First-principles data

Q: What does HSE give for CsScO2 in P63/mmc?
A: The theoretical E_g (direct) is 4.39 eV and the theoretical band gap including spin-orbit coupling is 3.79 eV.

Q: What does derived from a search for surface states (r2SCAN) give for WSiO5 in C2/c?
A: The surface band gap as a percentage of the bulk gap at the semi-local level is 85 %.

Q: What does r2SCAN+rVV10 give for BaSc2Ge2 in I4/mmm?
A: The E_form is -0.77 eV atom⁻¹.

Task: estimate the r²SCAN result for In2P3N7 in P-421m.
Answer: r2SCAN-calculated ε_inf 5.39